Simulation summary

Compound; Symmetry; Case; Method; Remark; Result
alpha-Al2O3; R-3c; Ca on Al's site next to Si on Al's site, in its lowest form at each charge; hybrid DFT (HSE06); not checked against measurements; "hydrostatic strain-induced shift in formation energy for charge state q = 0 at ΔV/V = -1.5% 210 meV; hydrostatic strain-induced shift in formation energy for charge state q = 0 at ΔV/V = +1.5% -207 meV; formation enthalpy change of the defect in charge state 0 with -2% equibiaxial strain in the (001) plane 568 meV; formation enthalpy change of the defect in charge state 0 with +2% equibiaxial strain in the (001) plane -551 meV; change in defect formation energy at -1% strain under uniaxial stress along [100] for charge state 0, most favorable orientation 96 meV; change in defect formation energy at +1% strain under uniaxial stress along [100] for charge state 0, most favorable orientation -100 meV"
cubic diamond (C); -; O–vacancy pair (v_{C}–O_{C}), lowest-energy configuration for each charge state; hybrid DFT (HSE06); -; "formation energy change ΔE_form at the VBM for defect charge +1 and a -1.5% hydrostatic change in cell volume 27 meV; formation energy change ΔE_form at the VBM for defect charge +1 and a +1.5% hydrostatic change in cell volume -40 meV; formation energy shift for q = +1 at E_F = E_V under +2% in-plane biaxial strain on (001), energetically preferred orientation 7 meV; change in defect formation energy at -1% strain under uniaxial stress along [110] for charge state +1, most favorable orientation, Fermi level at the VBM -20 meV; change in defect formation energy at +1% strain under uniaxial stress along [110] for charge state +1, most favorable orientation, Fermi level at the VBM -4 meV"
diamond cubic Si; Fd-3m; Al on Si's site next to Au on Si's site, in its lowest form at each charge; hybrid DFT (HSE06); -; "formation energy change ΔE_form at the VBM for defect charge -1 and a -1.5% hydrostatic change in cell volume 64 meV; formation energy change ΔE_form at the VBM for defect charge -1 and a +1.5% hydrostatic change in cell volume -66 meV; formation energy shift for q = -1 at E_F = E_V under -2% in-plane biaxial strain on (001), energetically preferred orientation -148 meV; formation energy shift for q = -1 at E_F = E_V under +2% in-plane biaxial strain on (001), energetically preferred orientation -401 meV; change in defect formation energy at -1% strain under uniaxial stress along [110] for charge state -1, most favorable orientation, Fermi level at the VBM -117 meV; change in defect formation energy at +1% strain under uniaxial stress along [110] for charge state -1, most favorable orientation, Fermi level at the VBM -163 meV"
diamond-cubic Ge; Fd-3m, #227; H interstitial next to an Al substitutional (Hᵢ–Al_{Ge}), lowest-energy configuration for each charge state; hybrid DFT (HSE06); -; "hydrostatic strain-induced shift in formation energy for charge state q = 0 at ΔV/V = -1.5% 83 meV; hydrostatic strain-induced shift in formation energy for charge state q = 0 at ΔV/V = +1.5% -83 meV; ΔE_f at +2% biaxial strain in the (001) plane, lowest-energy defect orientation, q = 0 -152 meV; change in defect formation energy at -1% strain under uniaxial stress along [110] for charge state 0, most favorable orientation 29 meV; change in defect formation energy at +1% strain under uniaxial stress along [110] for charge state 0, most favorable orientation -46 meV"
beta-Ga₂O₃; -; Zr atom occupying a Ga lattice site next to a Li atom occupying a Ga lattice site (Zr_{Ga}–Li_{Ga}), lowest-energy configuration for each charge state; hybrid DFT (HSE06); "the supercell may bias an open shell's anisotropy; not checked against measurements"; "formation energy change ΔE_form at the VBM for defect charge +1 and a -1.5% hydrostatic change in cell volume 178 meV; formation energy change ΔE_form at the VBM for defect charge +1 and a +1.5% hydrostatic change in cell volume -182 meV; formation energy at -2% (001) biaxial strain relative to the unstrained crystal, charge state +1, Fermi level at the valence band maximum 345 meV; formation energy at +2% (001) biaxial strain relative to the unstrained crystal, charge state +1, Fermi level at the valence band maximum -330 meV; change in defect formation energy at -1% strain under uniaxial stress along [100], charge state +1, Fermi level at the VBM 58 meV; change in defect formation energy at +1% strain under uniaxial stress along [100], charge state +1, Fermi level at the VBM -58 meV"
monoclinic HfO2; P21/c; N on O's site next to Sn on Hf's site, in its lowest form at each charge; hybrid DFT (HSE06); not checked against measurements; "formation energy change ΔE_form at the VBM for defect charge -1 and a -1.5% hydrostatic change in cell volume 80 meV; formation energy change ΔE_form at the VBM for defect charge -1 and a +1.5% hydrostatic change in cell volume -59 meV; formation energy at -2% (001) biaxial strain relative to the unstrained crystal, charge state -1, Fermi level at the valence band maximum 80 meV; formation energy at +2% (001) biaxial strain relative to the unstrained crystal, charge state -1, Fermi level at the valence band maximum -56 meV; change in defect formation energy at -1% strain under uniaxial stress along [100], charge state -1, Fermi level at the VBM 62 meV; change in defect formation energy at +1% strain under uniaxial stress along [100], charge state -1, Fermi level at the VBM -58 meV"
bixbyite In₂O₃; Ia-3, #206; Ag atom occupying an In lattice site (Ag_{In}), lowest-energy configuration for each charge state; hybrid DFT (HSE06); "the supercell may bias an open shell's anisotropy; not checked against measurements"; "formation energy change ΔE_form at the VBM for defect charge -1 and a -1.5% hydrostatic change in cell volume 65 meV; formation energy change ΔE_form at the VBM for defect charge -1 and a +1.5% hydrostatic change in cell volume -67 meV; formation energy shift for q = -1 at E_F = E_V under -2% in-plane biaxial strain on (001), energetically preferred orientation 7 meV; formation energy shift for q = -1 at E_F = E_V under +2% in-plane biaxial strain on (001), energetically preferred orientation -172 meV; change in defect formation energy at -1% strain under uniaxial stress along [110] for charge state -1, most favorable orientation, Fermi level at the VBM -17 meV; change in defect formation energy at +1% strain under uniaxial stress along [110] for charge state -1, most favorable orientation, Fermi level at the VBM -34 meV"
hexagonal GaN; -; Li atom occupying a Ga lattice site next to an As atom occupying a N lattice site (Li_{Ga}–As_{N}), lowest-energy configuration for each charge state; hybrid DFT (HSE06); not checked against measurements; "hydrostatic strain-induced shift in formation energy for charge state q = 0 at ΔV/V = -1.5% 175 meV; hydrostatic strain-induced shift in formation energy for charge state q = 0 at ΔV/V = +1.5% -184 meV; formation enthalpy change of the defect in charge state 0 with -2% equibiaxial strain in the (001) plane 60 meV; formation enthalpy change of the defect in charge state 0 with +2% equibiaxial strain in the (001) plane -170 meV; change in defect formation energy at -1% strain under uniaxial stress along [100] for charge state 0, most favorable orientation -133 meV; change in defect formation energy at +1% strain under uniaxial stress along [100] for charge state 0, most favorable orientation -101 meV"
4H-CSi; -; Mg atom occupying a Si lattice site next to an As atom occupying a Si lattice site (Mg_{Si}–As_{Si}), lowest-energy configuration for each charge state; hybrid DFT (HSE06); not checked against measurements; "formation energy change ΔE_form at the VBM for defect charge +1 and a -1.5% hydrostatic change in cell volume 204 meV; formation energy change ΔE_form at the VBM for defect charge +1 and a +1.5% hydrostatic change in cell volume -201 meV; formation energy at -2% (001) biaxial strain relative to the unstrained crystal, charge state +1, Fermi level at the valence band maximum 450 meV; formation energy at +2% (001) biaxial strain relative to the unstrained crystal, charge state +1, Fermi level at the valence band maximum -332 meV; change in defect formation energy at -1% strain under uniaxial stress along [100] for charge state +1, most favorable orientation, Fermi level at the VBM 137 meV; change in defect formation energy at +1% strain under uniaxial stress along [100] for charge state +1, most favorable orientation, Fermi level at the VBM -51 meV"
zinc-blende GaAs; F-43m; Ir on Ga's site, in its lowest form at each charge; hybrid DFT (HSE06); the spin is unsure; "hydrostatic strain-induced shift in formation energy for charge state q = 0 at ΔV/V = -1.5% -18 meV; hydrostatic strain-induced shift in formation energy for charge state q = 0 at ΔV/V = +1.5% 18 meV; ΔE_f at -2% biaxial strain in the (001) plane, lowest-energy defect orientation, q = 0 -106 meV; ΔE_f at +2% biaxial strain in the (001) plane, lowest-energy defect orientation, q = 0 -106 meV; change in defect formation energy at -1% strain under uniaxial stress along [110] for charge state 0, most favorable orientation -38 meV; change in defect formation energy at +1% strain under uniaxial stress along [110] for charge state 0, most favorable orientation -26 meV"
rock-salt MgO; -; H interstitial next to a Sc atom occupying a Mg lattice site (Hᵢ–Sc_{Mg}), lowest-energy configuration for each charge state; hybrid DFT (HSE06); not checked against measurements; "hydrostatic strain-induced shift in formation energy for charge state q = 0 at ΔV/V = -1.5% 179 meV; hydrostatic strain-induced shift in formation energy for charge state q = 0 at ΔV/V = +1.5% -173 meV; ΔE_f at -2% biaxial strain in the (001) plane, lowest-energy defect orientation, q = 0 298 meV; ΔE_f at +2% biaxial strain in the (001) plane, lowest-energy defect orientation, q = 0 -337 meV; change in defect formation energy at -1% strain under uniaxial stress along [110] for charge state 0, most favorable orientation 74 meV; change in defect formation energy at +1% strain under uniaxial stress along [110] for charge state 0, most favorable orientation -79 meV"
N₂OSi₂; Cmc2₁, #36; P atom occupying a Si lattice site next to a C atom occupying a N lattice site (P_{Si}–C_{N}), lowest-energy configuration for each charge state; hybrid DFT (HSE06); "the pair may not be bound; not checked against measurements"; "formation energy change ΔE_form at the VBM for defect charge -2 and a -1.5% hydrostatic change in cell volume 195 meV; formation energy change ΔE_form at the VBM for defect charge -2 and a +1.5% hydrostatic change in cell volume -185 meV; formation energy at -2% (001) biaxial strain relative to the unstrained crystal, charge state -2, Fermi level at the valence band maximum 550 meV; formation energy at +2% (001) biaxial strain relative to the unstrained crystal, charge state -2, Fermi level at the valence band maximum -498 meV; change in defect formation energy at -1% strain under uniaxial stress along [100], charge state -2, Fermi level at the VBM 65 meV; change in defect formation energy at +1% strain under uniaxial stress along [100], charge state -2, Fermi level at the VBM -75 meV"
zircon-type HfO₄Si; -; B atom occupying a Si lattice site next to an Al atom occupying a Si lattice site (B_{Si}–Al_{Si}), lowest-energy configuration for each charge state; hybrid DFT (HSE06); "the pair may not be bound; not checked against measurements"; "formation energy change ΔE_form at the VBM for defect charge -2 and a -1.5% hydrostatic change in cell volume -20 meV; formation energy change ΔE_form at the VBM for defect charge -2 and a +1.5% hydrostatic change in cell volume 7 meV; formation energy at -2% (001) biaxial strain relative to the unstrained crystal, charge state -2, Fermi level at the valence band maximum -116 meV; formation energy at +2% (001) biaxial strain relative to the unstrained crystal, charge state -2, Fermi level at the valence band maximum 24 meV; change in defect formation energy at -1% strain under uniaxial stress along [100] for charge state -2, most favorable orientation, Fermi level at the VBM -26 meV; change in defect formation energy at +1% strain under uniaxial stress along [100] for charge state -2, most favorable orientation, Fermi level at the VBM 11 meV"